Simulation summary

1. trirutile Li2GeF6, point defect F(i), in the growth that favours it most: r2SCAN with HSE06 band edges charge-state +1 formation energy (EF at the VB maximum) 1.40 eV, charge-state 0 formation energy (EF at the VB maximum) 2.74 eV, charge-state -1 formation energy (EF at the VB maximum) 6.12 eV
2. monoclinic Nb6C5, dilute point defect O(C): r2SCAN meta-GGA (remark: with a chemical potential of -1.19 eV for the replaced atom) solution energy referenced to the solute's elemental chemical potential -3.14 eV